Formula & Space group & System & Functional & Remark & Defect formation enthalpy with the Fermi energy at midgap [eV] & Favoured charge state with the Fermi energy at the middle of the band gap [e] \\
\hline
ZnInGaO4 & R3m & interstitial As, with the pure elements as reservoirs & r2SCAN with HSE06 band edges & a lower state may be missing; an unsure finite-size correction; not checked against measurements & 1.73 & 3 \\
Cu2O & Pn-3m & Ba on Cu's site, with the pure elements as reservoirs & rev-vdW-DF2 with HSE06 band edges & not converged with the cell's size; not checked against measurements & -2.43 & 1 \\
GaAl$_7$N$_8$ & Cm, No. 8 & point defect $\mathrm{Y_{Ga}}$, ordered alloy, chemical potentials referenced to the elemental phases & r2SCAN with HSE06 band edges & not checked against measurements & -0.36 & 0.00 \\
romarchite (SnO) & - & point defect $\mathrm{Pb_{Sn}}$, each chemical potential set to the energy per atom of the pure element & r2SCAN+rVV10 with HSE06 band edges & an unsure finite-size correction; not checked against measurements & 0.20 & 0.00 \\
InAl$_7$N$_8$ & Cm, No. 8 & point defect $\mathrm{Ni_{In}}$, ordered alloy, chemical potentials referenced to the elemental phases & r2SCAN with HSE06 band edges & not checked against measurements & 1.15 & 0.00 \\
As$_2$Se$_3$ & C2/m, No. 12 & point defect $\mathrm{La_{As}}$, 4i site, CN = 3 (Se), d$_{avg}$ = 2.47 Å, each μ equal to that of the pure element & r2SCAN+rVV10 with HSE06 band edges & not checked against measurements & -5.00 & 0.00 \\
B20 RuSi & - & point defect $\mathrm{C_{Si}}$, each chemical potential set to the energy per atom of the pure element & r2SCAN with HSE06 band edges & an unsure finite-size correction; not checked against measurements & 3.87 & 0.00 \\
InAs & - & point defect $\mathrm{Pt_{i}}$, each chemical potential set to the energy per atom of the pure element & rev-vdW-DF2 with HSE06 band edges & a lower state may be missing; not checked against measurements & 1.37 & 1 \\
CuAu-ordered GaAlAs$_2$ & - & point defect $\mathrm{Pt_{Ga}}$, ordered alloy, chemical potentials referenced to the elemental phases & rev-vdW-DF2 with HSE06 band edges & not checked against measurements & 2.01 & 0.00 \\
hexagonal CdSe & - & point defect $\mathrm{Zn_{i}}$, each chemical potential set to the energy per atom of the pure element & rev-vdW-DF2 with HSE06 band edges & a lower state may be missing; the guest may have taken a host atom's site; not checked against measurements & 0.30 & 2 \\
zinc blende GeSi & - & point defect $\mathrm{Cd_{Si}}$, each chemical potential set to the energy per atom of the pure element & r2SCAN with HSE06 band edges & not checked against measurements & 1.86 & -1 \\
galena (PbS) & Fm$\bar{3}$m, No. 225 & point defect $\mathrm{Sn_{Pb}}$, each chemical potential set to the energy per atom of the pure element & r2SCAN+rVV10 with HSE06 band edges & not checked against measurements & 0.52 & 0.00 \\